DFT results

| Crystal | Symmetry | Theory | Result |
|---|---|---|---|
| Ti6IrAu | Pm-3 | DFT-r2SCAN | formation enthalpy -0.50 eV/atom |
| Ta3Mo | Immm | DFT-r2SCAN | electric field gradient (EFG) Vzz at molybdenum nuclei -2.16 ×10²¹ V/m²; EFG asymmetry parameter η at the Mo site 0.67; absolute value of the nuclear quadrupole coupling constant of molybdenum 1.15 MHz; highest Mo NQR frequency 0.322 MHz |